Computed values

HoY3Fe4Ge8O28 (space group P1, No. 1), chlorine at an interstitial site (Cl_{i}); r2SCAN+U (remark: with the framework broken); binding energy of a single interstitial Cl atom -3.11 eV
ordered InAs0.75P0.25 (space group P-43m, No. 215), chlorine at an interstitial site (Cl_{i}); r2SCAN+rVV10 (remark: may include the filling of a band); binding energy of a single interstitial Cl atom -1.24 eV